Computed values

SnCoMg in P4/nmm
functional: DFT (r2SCAN)
net moment: 0.00 μB per atom

Ruddlesden-Popper dicalcium manganate in I41/acd
functional: r2SCAN+U
net moment: 0.00 μB per atom

ZnVO(AsO4) in Pnma
functional: DFT (r2SCAN)
net moment: 0.00 μB per atom

MnW4Ta5 in P4/mmm
functional: DFT (r2SCAN)
net moment: 0.00 μB per atom

Tutton salt Rb2Mn(SeO4)2·6H2O
functional: r2SCAN+U
net moment: 0.16 μB per atom

RhSrBa2O6 in Fm-3m
functional: DFT (r2SCAN)
net moment: 0.00 μB per atom

Mo4GdC4 in I4/m
functional: DFT (r2SCAN)
net moment: 0.00 μB per atom

CrPdAs in Pnma
functional: DFT (r2SCAN)
net moment: 1.05 μB per atom

AlMn6Si in P4/mmm
functional: DFT (r2SCAN)
net moment: 0.02 μB per atom

Sn2RhY6 in P-62m
functional: DFT (r2SCAN)
net moment: 0.27 μB per atom

C6H6Cl2CuN4 in P-1
functional: r2SCAN+rVV10
net moment: 0.05 μB per atom

AuFe2Zr6 in Immm
functional: DFT (r2SCAN)
net moment: 0.00 μB per atom

K2BP2O8 in I-42d
functional: DFT (r2SCAN)
net moment: 0.08 μB per atom

Pt8Pd in I4/mmm
functional: DFT (r2SCAN)
net moment: 0.32 μB per atom

Na2Pb3PuSe6 in C2/m
functional: r2SCAN+rVV10
net moment: 0.00 μB per atom

Ni2FeRhO6 in R3
functional: r2SCAN+U
net moment: 0.70 μB per atom

TiRhSr2O6 in Fm-3m
functional: DFT (r2SCAN)
net moment: 0.10 μB per atom

Fe8ZrMg3 in R3m
functional: DFT (r2SCAN)
net moment: 1.50 μB per atom

RbBaCrO4 in Pnma
functional: r2SCAN+U
net moment: 0.14 μB per atom

Co5InAl4 in P4/mmm
functional: DFT (r2SCAN)
net moment: 0.00 μB per atom

PtCo3Sc2 in R-3m
functional: DFT (r2SCAN)
net moment: 0.55 μB per atom

Nb2MoMn in Fm-3m
functional: DFT (r2SCAN)
net moment: 0.16 μB per atom

Fe2LiCsCl8 in C2/m
functional: r2SCAN+U+rVV10
net moment: 0.00 μB per atom

InPt2La4 in Pbam
functional: DFT (r2SCAN)
net moment: 0.12 μB per atom

antiperovskite RhMn3N
functional: DFT (r2SCAN)
net moment: 0.00 μB per atom

Ag2KBr4 in C2/c
functional: r2SCAN+rVV10
net moment: 0.00 μB per atom

FeCu2F9 in P-3m1
functional: r2SCAN+U
net moment: 0.00 μB per atom

Rh2Ba6Te in P-31m
functional: DFT (r2SCAN)
net moment: 0.07 μB per atom

CeAsOSe2 in P21/m
functional: DFT (r2SCAN)
net moment: 0.16 μB per atom

In5IrPu in P4/mmm
functional: DFT (r2SCAN)
net moment: 0.00 μB per atom

Y3Co2In in P4/mmm
functional: DFT (r2SCAN)
net moment: 0.21 μB per atom

Co12Hf2Si7 in P-6
functional: DFT (r2SCAN)
net moment: 0.25 μB per atom